Formula & Space group & System & Theory & Remark & Result \\
\hline
SnMnS4 & P2/m, no. 10 & [010]–[001] shear strain: +1.5% & r²SCAN & - & electronic DOS in a window of about ±0.2 eV centered on the Fermi energy 0.044 states/eV per atom; spin polarisation near the Fermi level 35.40 %; maximum site-projected spin moment 3.205 Bohr magnetons \\
Hg3MgS4 & P-43m & - & PET-OMAD-S (machine-learned potential) & - & compression modulus 58 GPa \\
Zn3MgSe2STe & Cm, no. 8 & - & PBEsol+D3 & doubtful: it includes the strain energy of another functional's geometry & heat of formation -0.72 eV atom⁻¹ \\
Cd6TeSe5 & P31m, no. 157 & - & B1WC & - & calculated VBM–CBM gap 1.42 eV \\
Fe2SiGe & P4/mmm & - & sX-LDA & - & calculated VBM–CBM gap 0.00 eV \\
Sn2AgAuPd & P3m1, no. 156 & - & PBEsol+DMFT & - & largest lasting magnetic moment of any d shell in the paramagnetic regime 0.007 Bohr magnetons; largest instantaneous d-shell moment m_inst 0.677 Bohr magnetons; quasiparticle mass renormalization 1.005 \\
YRhBC & P4/nmm & - & HSE & - & C33 314.3 GPa; C44 46.57 GPa; Voigt-Reuss-Hill Poisson ratio ν_VRH 0.329; speed of sound (longitudinal, polycrystalline) 6.325 km s⁻¹; aggregate shear-wave velocity VS 3.193 km s⁻¹; elastic-constant Debye temperature TD 451.9 K \\
Ga2Al2As3Bi & R3m, no. 160 & - & r²SCAN & without LO-TO splitting & ω_max(Γ) 357 1/cm \\
YBa3 & P4/mmm, no. 123 & - & GGA-PBEsol & - & electronic DOS in a window of about ±0.2 eV centered on the Fermi energy 1.403 states/eV per atom; orientationally averaged unscreened plasma frequency 2.533 eV; ab-plane unscreened plasma frequency 2.535 eV; intraband plasma energy for polarisation parallel to the c axis 2.530 eV; product of resistivity and electron mean free path, averaged over directions 23.42 10⁻¹⁶ Ω m²; in-plane ρ0 × λ (⊥ c) 24.91 10⁻¹⁶ Ω m² \\
TiHfPb2O6 & Cm, no. 8 & - & PBEsol+U & - & V/N 14.1 Å^3/atom \\
GdAsO4 & I41/amd, no. 141 & [110]–[001] shear strain: +3.38% & GGA-PBEsol & - & lowest ω_opt(Γ) (< 0 if imaginary) 81.06 1/cm \\
B4P3Sb & P3m1, no. 156 & uniaxial [1-100] strain of +0.5% & PET-OMat-S (machine-learned potential) & without LO-TO splitting & ω_max(Γ) 758 1/cm \\
AlIn3SbP3 & Pmm2, no. 25 & fixed In3AlAsP3 cell & HSE & - & lowest ω_opt(Γ) (< 0 if imaginary) 61.54 1/cm \\
BiPbO2F & P21/m, no. 11 & under uniaxial strain of +1.5% in the [001] direction, other dimensions fixed & GGA-PBEsol & - & calculated VBM–CBM gap 2.17 eV \\
Li2ThSr2S5 & C2/m, no. 12 & - & r²SCAN & - & static dielectric constant ε0 14.0 \\
CsRbLiBi & P21/m & - & r²SCAN & doubtful & static dielectric constant ε0 11.4 \\
CsGaH2 & Cmcm & - & LAK & doubtful: it includes the strain energy of another functional's geometry & heat of formation -0.35 eV atom⁻¹ \\
ZrZnO3 & R-3, no. 148 & - & SevenNet-0 (machine-learned potential) & - & compression modulus 152 GPa \\
Cd3BeSe4 & I-42m, no. 121 & - & GGA-PBEsol & - & V/N 24.7 Å^3/atom \\
CGe2Pb5 & I-42m, no. 121 & - & r²SCAN & - & mass density 8.214 g/cm^3; average distance from each atom to its closest neighbor 2.525 Å; a-axis lattice constant 6.331 Å; unit-cell parameter c 12.04 Å; mean nearest-neighbor distance dNN(Pb) 2.466 Å \\
ZrPt2S3Se3 & P3m1 & - & M06-SX & - & calculated Eg (direct) 1.695 eV \\
CBrN & Pmmn & at 4 GPa & rVV10 & - & lowest ω_opt(Γ) (< 0 if imaginary) 82.60 1/cm \\
GaZr6Si & P-6m2, no. 187 & - & r²SCAN & - & mass density 6.607 g/cm^3; average distance from each atom to its closest neighbor 2.976 Å; a-axis lattice constant 6.118 Å; unit-cell parameter c 5.002 Å; ⟨d⟩ from the Si site to its 12 NNs 3.042 Å \\
27R-SiC & R3m & -1.5% uniaxial strain along [1-100] & non-SCC DFTB (tight binding) & - & strain energy Es 3.419 meV per atom; tension-positive uniaxial stress -7.029 GPa \\
ZnNiPtHf & F-43m, no. 216 & +2% biaxial strain parallel to (111) & LDA & - & electronic DOS in a window of about ±0.2 eV centered on the Fermi energy 0.567 states/eV per atom; mean carrier speed at the Fermi energy 5.003 10⁵ m/s; strain energy Es 9.868 meV per atom; mean biaxial stress (tension positive) 5.487 GPa \\
CaSrO2 & I41/amd, no. 141 & - & PET-OMat-S (machine-learned potential) & - & Voigt–Reuss–Hill shear modulus 61.91 GPa; VRH Young's modulus 151.9 GPa; C11 173.7 GPa; C12 49.34 GPa; C13 51.65 GPa; C33 182.8 GPa \\
Ti3Ru & Cmcm & - & GGA-PBEsol & - & electronic DOS in a window of about ±0.2 eV centered on the Fermi energy 1.010 states/eV per atom; Voigt–Reuss–Hill shear modulus 60.07 GPa; VRH Young's modulus 160.3 GPa; Voigt-Reuss-Hill Poisson ratio ν_VRH 0.334; speed of sound (longitudinal, polycrystalline) 6.000 km s⁻¹; aggregate shear-wave velocity VS 2.993 km s⁻¹ \\
Pt4I5Br3 & P1, no. 1 & - & r²SCAN & doubtful & orientationally averaged effective hole mass (harmonic average) 2.267 m_0 \\
Ca3Al2Se6 & R3 & - & BLYP & doubtful & orientationally averaged effective hole mass (harmonic average) 3.534 m_0 \\
Ti2HfN2 & Immm, no. 71 & 2.5 GPa & HSE & - & V/N 12.1 Å^3/atom \\
hexagonal FeInO3 & - & 6 GPa & HSE & not the ground state & lowest ω_opt(Γ) (< 0 if imaginary) 81.47 1/cm \\
CuLaSb & P63/mmc, no. 194 & - & WC & - & electronic DOS in a window of about ±0.2 eV centered on the Fermi energy 0.849 states/eV per atom \\